Calculated properties

amorphous SiCN:H dielectric whose H atomic fraction is 39% (represented by Si₃₆N₂₂C₂₈H₅₄), reaction Si-N + HF → Si-F + H-N of one molecule with one Si-N bond, for one typical Si–N bond of length 1.73 Å, Si bound to 1 H and 3 N, departing N bound to 3 Si, Si–N–Si angles of 100° and 131° to this bond / r2SCAN on r2SCAN+rVV10 geometries (remark: the same calculation in r2SCAN+rVV10 missed its lab check on reaction energies; the glass is a bond-switching model; the attacked bond doesn't fully break) / reaction energy ΔE referenced to the isolated molecule and the bare glass, negative if favorable -0.13 eV
(100)-oriented t-ZrO₂ (P42/nmc) between two molybdenum (110) electrodes shorted together, 8 cation planes thick, clamped to the polar phase's lattice, pseudocubic indices, fourfold axis in the plane along the polar phase's long axis, bcc Mo strained to fit the film, abrupt single-domain model / PBEsol on r2SCAN+rVV10 geometries (remark: the same calculation in HSE06 missed its lab check) / mean electron SBH of the two contacts 0.68 eV / p-type SBH (average of both contacts) 3.36 eV
BH adsorbed on Mo(110) precovered with 8.0 O per nm², 1.12 nm² cell / rev-vdW-DF2 / minimum adsorbate–surface B–Mo distance 2.16 angstrom / d(B–H) in the adsorbate 1.21 angstrom
the reaction Al(iPr-amd)* → Al* + iPr-amd* on Al/Ni-terminated NiAl(110), iPr-amd: N,N'-diisopropylacetamidinate / harmonic transition-state theory on rev-vdW-DF2 (remark: this method missed its lab check on barriers) / log10 k_fwd (s⁻¹) at 200 °C -10.2 / log10 k_fwd (s⁻¹) at 300 °C -6.4 / log10 k_fwd (s⁻¹) at 400 °C -3.8 / log10(k_rev/s⁻¹) at 300 °C, per site at unit coverages 5.8
clean Cu(111), ordered monolayer of the thiol C6H5F9S (R-SH → RS* + ½ H2, R = 1H,1H,2H,2H-perfluorohexyl), packing density 3.64 molecules/nm², 2 per supercell / BEEF-vdW on rev-vdW-DF2 geometries (remark: this kind of calculation missed its lab check; without the metal adatoms that real thiolates bind; such changes were mostly too negative) / work function difference (coated minus uncoated) 0.44 eV
dehydrated amorphous SiO₂ with strained, exposed Si sites and 1.4 free OH/nm², surface Si atom (bonded to 4 O, and to O of the adsorbate; 1.5 Å below the adsorbate-free surface's top heavy atom) beside intact adsorbed iPrOH, adsorbate coverage of 0.69 per nm² / r2SCAN on r2SCAN+rVV10 geometries (remark: one small patch, and a learned potential made the glass; the surface is metastable, as it has a lower form; at best metastable, as a reacted form is lower) / Bader charge on Si in the ground state 3.23 e / q_Bader(Si) with the core hole (hole charge included) 3.37 e
4-atom Ag nucleus on a substrate-free MoS₂ monolayer with one S vacancy for every 16 top S sites, lowest-energy isomer identified, without surface reaction / HSE06+D3(BJ)//r2SCAN+rVV10 (remark: the same calculation in r2SCAN+rVV10 missed its lab check; each separated part has a vacancy of its own) / cluster binding energy per atom vs. separated adatoms on the surface (positive = bound) -0.68 eV / energy to split into supported clusters of 2 and 2 atoms 0.68 eV
H₂S on an unpassivated Si₀.₅Ge₀.₅(100) film surface, buckled dimers, primitive (2×2) reconstruction, coverage 0.82 per nm², reacted: split into SH (on Si) and H (on Ge), 1 S-H bond opened / r2SCAN+rVV10 (remark: this method missed its lab check; one random arrangement of the alloy; other products may be lower) / reactive chemisorption energy, gas-phase reference (negative = exothermic) -2.18 eV